Computed values

Ca6SnO8 (Fm-3m), Fe substituting for Sn, 1 in 4; HSE06; theoretical occupied-unoccupied gap: 2.815 eV; net spin magnetic moment per cell: 2 μB; maximum local spin moment: 2.174 μB
Cr5V(010) slab (Cmmm), 18.0 Å slab; rev-vdW-DF2; work function: 4.99 eV
B2DyRu3 (P6/mmm); SOGGA; N(E) within ~0.4 eV of EF: 1.387 states/eV per atom; spin polarization near the Fermi level: -53.59 %; maximum local spin moment: 4.767 μB
Nb2Ru3Al (P4/mmm), (110) surface, 6.6 Å film; PBEsol (remark: doubtful); N(E) within ~0.2 eV of EF: 0.657 states/eV per atom
Ir8Rh(100) slab (I4/mmm), 12.2 Å slab; HISS; theoretical band gap: 0.00 eV
SrFeO2Cl (C2/m), neutral H interstitial, 30-atom cell; r2SCAN (remark: not the ground state); net spin magnetic moment per cell: 29 μB; maximum local spin moment: 3.899 μB
AsNbNi, (100)-oriented film, about 9 Å thick, with phosphorus in place of the outermost arsenic; PBEsol; work function: 4.90 eV
Hf2S3Se (P-3m1), atomically thin sheet, 2 layers thick; optB86b-vdW; theoretical direct gap Eg,dir: 0.838 eV
As3Ca2MnNi4 (P-4m2), point defect V_{Ni}[0] (site 2 of 3), 30-atom host supercell; r2SCAN (remark: not the ground state); average nearest-neighbor outward relaxation at the defect site: 0.012 Å; maximum host-atom displacement Δr_max: 0.084 Å
NNi8(111) slab (Fm-3m), 4.1 Å slab; r²SCAN+rVV10; N(E) within ~0.2 eV of EF: 1.199 states/eV per atom
Sr3BiS4 (I4/mmm); PBEsol; theoretical band gap: 0.00 eV
CaPS3 (R-3); PET-MAD-S 1.6+D3(BJ) (machine-learned potential); heat of formation: -1.29 eV/atom